Computed values

compound; space group; functional; result
NiRbIO6; P312, trigonal; HSE; "theoretical smallest direct band-gap energy E_g,dir 3.27 eV; theoretical fundamental gap including spin–orbit effects 3.23 eV; theoretical smallest same-k valence-to-conduction gap with SOC 3.23 eV"
PbCsBr3; P4/mbm, tetragonal; HSE; "theoretical smallest direct band-gap energy E_g,dir 2.37 eV; theoretical fundamental gap including spin–orbit effects 1.34 eV; theoretical smallest same-k valence-to-conduction gap with SOC 1.34 eV"
MnScAsO; P4/nmm, tetragonal; HSE; theoretical smallest direct band-gap energy E_g,dir 1.56 eV
Tl3Fr2F5; C2/m, monoclinic; HSE; "theoretical smallest direct band-gap energy E_g,dir 3.69 eV; theoretical fundamental gap including spin–orbit effects 3.53 eV; theoretical smallest same-k valence-to-conduction gap with SOC 3.53 eV"